Simulation summary

HSE06 hybrid DFT run on alpha-boron in R-3m, no. 166 finished: calculated minimum vertical band gap = 2.540 eV; vs expt.: B (amorphous): smallest direct gap = 1.38 eV (film, from spectral dependence of imaginary permittivity, optical constants)
DFT-LDA run on A15 PdV3 finished: ΔH_f = -0.16 eV atom⁻¹
r²SCAN+rVV10 run on CaF2-type platinum dialuminide finished: electronic DOS in a window of about ±0.4 eV centered on the Fermi energy = 0.383 states/eV per atom
r²SCAN+SOC run on CuPdSr2 in R3m, no. 160, (11-20)-plane biaxial strain: -3% finished: atomic volume = 31.0 A^3/atom
HSE06 hybrid DFT run on Cr3Si-type PtV3, (001)-plane biaxial strain: +2.4%, cell clamped out of plane (remark: without LO-TO splitting) finished: highest optical phonon frequency at Γ = 278 cm-1
EAM (force field) run on Co2WTi3 in P4/mmm, no. 123 finished: atomic volume = 15.2 A^3/atom
PET-OMAD-S (machine-learned potential) run on CuAuBa2 in R3m, no. 160, +1.2% uniaxial strain parallel to [1-100] finished: atomic volume = 36.7 A^3/atom
AM05 run on YBaS2F in P4/mmm, no. 123 finished: m_e* = 0.35 m_e
HLE17 run on TiReS3Se in P3m1 (remark: doubtful: the run may have ended in a false, metastable or unconverged electronic or spin state) finished: electronic DOS in a window of about ±0.2 eV centered on the Fermi energy = 0.566 states/eV per atom, degree of spin polarisation around E_F = -33.39 %, highest spin moment of any atom = 0.633 μB
GW (G₀W₀@PBEsol) run on chalcopyrite BeSiAs2 finished: calculated energy band gap = 1.54 eV
SevenNet-l3i5 (machine-learned potential) run on IrRu2Hf3 in P4/mmm, no. 123 finished: G_VRH = 27.83 GPa, E_Hill = 80.03 GPa, second-order elastic constant C11 = 236.7 GPa, second-order elastic constant C12 = 211.1 GPa, second-order elastic constant C13 = 199.5 GPa, second-order elastic constant C33 = 234.5 GPa
WC run on Zn2PN3 in Cmc21, no. 36, +2% uniaxial strain parallel to [100] finished: calculated minimum vertical band gap = 3.389 eV
PBEsol+SOC run on AlAg2LaMg in I-4m2, no. 119, at the lattice parameters of MgLaCu2Al finished: electronic DOS in a window of about ±0.2 eV centered on the Fermi energy = 0.794 states/eV per atom
PET-MAD-S 1.6 (machine-learned potential) run on NaBrF2 in P63/mmc finished: atomic volume = 18.1 A^3/atom
rVV10 run on PtSn2S3Se3 in Cm, no. 8, (001)-plane biaxial strain: -1% finished: atomic volume = 23.5 A^3/atom
r2SCAN meta-GGA run on Zn3HgTe4 in Cm, no. 8 finished: harmonic mean of the directional hole effective masses = 0.220 m_e
r2SCAN meta-GGA run on In2YKI6 in R3, no. 146 (remark: doubtful: two programs disagree under PBEsol) finished: m_e* = 1.64 m_e
MACE-MPA-0 (machine-learned potential) run on MoZr2TiN4 in Cmmm finished: ΔH_f = -1.34 eV atom⁻¹
DFT (PBEsol) run on PtAuCaGe2 in I-4m2, no. 119 finished: electronic DOS in a window of about ±0.2 eV centered on the Fermi energy = 0.426 states/eV per atom, Drude ħω_p (rms average over x, y and z) = 5.559 eV, Drude ħω_p (ab-plane component) = 5.394 eV, unscreened plasma frequency along c = 5.874 eV, bulk resistivity × MFP, directional mean = 12.38 10⁻¹⁶ Ω m², ρ_0λ within the basal plane = 12.35 10⁻¹⁶ Ω m²
optPBE-vdW run on PoTe3Cl4 in Cm, no. 8 finished: G_VRH = 8.51 GPa, E_Hill = 20.78 GPa, Γ-point frequency of the computational cell's topmost phonon branch = 284.9 cm-1, PoCl–TeCl mixing energy (C2/m endmembers as reference) = -0.558 meV/atom, Poisson's ratio (Voigt–Reuss–Hill average) = 0.220
r²SCAN+rVV10 run on AgMnSc2C in P4/mmm, no. 123, +0.5% uniaxial strain parallel to [001] finished: calculated energy band gap = 0.00 eV
DFT (PBEsol) run on GaNi2Mg in P4/mmm, no. 123 finished: minimum optical phonon frequency ω_min at the Γ point (imaginary modes negative) = 163.9 cm-1, phonon contribution to the basal-plane electrical resistivity at 300 K = 7.494 μΩ·cm, phonon resistivity ρ_ph parallel to c at T = 300 K = 9.741 μΩ·cm, electron-phonon coupling strength λ = 0.316, electronic MFP λ_e (T = 300 K) = 12.92 nm
DFT (PBEsol) run on Cu3BaO4 in Cmmm, no. 65, +3% uniaxial strain parallel to [001] (remark: without LO-TO splitting) finished: highest optical phonon frequency at Γ = 555 cm-1
r2SCAN meta-GGA run on In6N2P2SbAs in P1, no. 1 finished: atomic volume = 23.5 A^3/atom